Calculated properties

RPBE//rev-vdW-DF2 run on reaction Ru(PhEt)(chd)* → Ru(cyclo[CH2CHCHCHCHCH])(PhEt)* + H* on Ru(0001) precovered with 5.0 O per nm², 1.59 nm² cell, PhEt: ethylbenzene, chd: 1,3-cyclohexadiene (remark: the reactant is unbound in this method, so this means little) finished: activation energy from the adsorbed reactant = 1.01 eV